DFT results

Al2 In1 N3 [Cmc21, no. 36], uniaxial ε_[001] = +1.5%, ε⊥ = 0 | r2SCAN (remark: doubtful) | hole effective mass (harmonic mean over directions): 0.747 m_e
Ba2 O9 Sr1 Zr3 [Cmmm, no. 65] | LDA (remark: doubtful) | hole effective mass (harmonic mean over directions): 1.206 m_e
Ga1 In1 N3 Y1 [C2/m, no. 12] | LAK | hole effective mass (harmonic mean over directions): 0.705 m_e
Ga1 P1 [R-3m, no. 166] | PBE+D3(BJ) | hole effective mass (harmonic mean over directions): 0.214 m_e; vs experimental value: Ga1 P1 (F-43m): hole mass 0.6 m_e (weighted average)
cubic ZnIn2S4 [Fd-3m, no. 227] | PBE | hole effective mass (harmonic mean over directions): 0.913 m_e
O8 Ti3 Zr1 [P2/m, no. 10] | vdW-DF-cx | hole effective mass (harmonic mean over directions): 2.182 m_e
Bi1 Nb2 O10 Ta1 [Amm2, no. 38], lattice parameters set to TaNb2VO10 values | PBE (remark: doubtful) | hole effective mass (harmonic mean over directions): 1.884 m_e
YMn2O4 [C2/c], -1% biaxial strain in the (001) plane | PBE (remark: not the ground state; doubtful) | hole effective mass (harmonic mean over directions): 2.062 m_e
WMo3S8 [P-6m2] | r2SCAN+rVV10 | hole effective mass (harmonic mean over directions): 0.769 m_e | isotropic shear modulus μ (Hill approximation): 40.54 GPa | isotropic Young's modulus in the Voigt–Reuss–Hill (VRH) scheme: 98.73 GPa | stiffness matrix element C11: 238.2 GPa | stiffness matrix element C12: 60.59 GPa
Cl6 Cs2 In1 Li1 [R-3m, no. 166] | mBJ | hole effective mass (harmonic mean over directions): 2.215 m_e
Ge1 O1, freestanding sheet | r2SCAN (remark: doubtful) | hole effective mass (harmonic mean over directions): 1.528 m_e
Cs2 Li1 S4 V1 [Fddd, no. 70], -1.2% uniaxial strain parallel to [010] | GLLB-SC | hole effective mass (harmonic mean over directions): 2.534 m_e